## cubic Y2O3 in Ia-3, F on O's site next to F on O's site, charge +1, spin 1/2, about C1 symmetry, nucleus: Y with 4 O at 2.19 to 2.30 Å and 2 F at 2.32 to 2.42 Å, with the most spin
DD-PBE0 on HSE06 geometries results
remark: hardly checked against measurements for such a metal; this charge is never the stable one; the orbital term is left out, and may be large; the isotropic part lacks core polarization
⁸⁹Y Fermi contact coupling a_iso: -44.3 MHz
axial component b of the ⁸⁹Y hyperfine tensor (where A∥ = a + 2b): -4.28 MHz